Calculated properties

Formula  Symmetry  Case  Theory  Remark  Result
Si(100)-(2×1):H, one H per surface dimer atom  -  reaction Si-H* + SiHCl3 → Si-SiHCl2* + HCl (ligand exchange on a hydrogen-ended surface), 1.18 nm² cell  transition-state theory on RPBE//r2SCAN+rVV10  not checked against measurements  log10 of the rate of crossing the barrier in s⁻¹ (from the gas at 1 Torr, per free site, 100 °C) -33.9; log10 of the rate of crossing the barrier in s⁻¹ (from the gas at 1 Torr, per free site, 200 °C) -26.4; log10 of the rate of crossing the barrier in s⁻¹ (from the gas at 1 Torr, per free site, 300 °C) -21.5; log10 of the rate of crossing the barrier in s⁻¹ (from the gas at 1 Torr, per free site, 400 °C) -17.9
interstitial Cu in 42% H a-SiC:H  -  charge -1, mean over cells' lowest sites  r2SCAN  the glass is a bond-switching model  net spin moment 0 μB
amorphous InGaZnO_x (In/Ga/Zn molar ratio 1/2/1)  -  Ga atom (bonded to 4 O at 1.78 to 1.94 Å), defect-free, quenched sample 1  HSE06 on r2SCAN geometries  such values missed their lab check; a learned potential made the glass  quadrupole coupling C_Q of ⁷¹Ga 23.4 MHz
Sc3Cu4Ge4  Immm  r2SCAN structure, axes a < b < c  r2SCAN  -  ballistic conductance per area (across the (111) plane) 0.290 ×10¹⁵ S/m²
Cu/Ni(2 ML)/Cu(100) with the overlayer pseudomorphic, single adatom  -  -  PBEsol  the added element's arrangement is assumed  distance to the nearest Ni atom (at the easiest hop's saddle) 2.26 Å; height above the clean surface's outermost atom (at the easiest hop's saddle) 1.78 Å; Bader charge (at the easiest hop's saddle) 0.06 e; magnitude of its Hirshfeld spin moment (at the easiest hop's saddle) 0.02 μB
bilayer of GaSe-type In2SSe (Se-In-In-S from the bottom) on InSe midway between AbbA BaaB and AbbA CbbC stacking  -  sites lettered from the bottom, anions in capitals, strained to a common lattice  rev-vdW-DF2  not checked against measurements  electrostatic potential step (vacuum above minus below) -231.7 mV
interstitial F in amorphous In-Ga-Zn-O with an In:Ga:Zn atomic ratio of 2:3:1  -  at a site where it rests at charge -1 as a fluoride ion, with F bonded to In at 2.08 Å, In at 2.14 Å, In at 2.63 Å, Fermi level at the conduction band minimum, against ½F2  r2SCAN  a learned potential made the glass; not checked against measurements; one site in one model  formation energy (charge -1) -3.22 eV
amorphous InGaZnO4 (cooled at 3 K/ps)  -  O atom (bonded to 1 In, 2 Ga and 1 Zn; 3.50 Å from the defect) at interstitial H (charge -1; as a hydroxyl; nearest metals Ga at 2.3 Å, Zn at 2.5 Å, Zn at 2.6 Å, In at 3.0 Å and Zn at 3.1 Å)  LAK on r2SCAN geometries  such values missed their lab check; a learned potential made the glass; it may ionize in a larger cell; metals trap two of the electrons, and in HSE06 such forms are almost never as stable as charge +1; the sign means little, as η is near 1  quadrupole coupling C_Q of ¹⁷O -3.64 MHz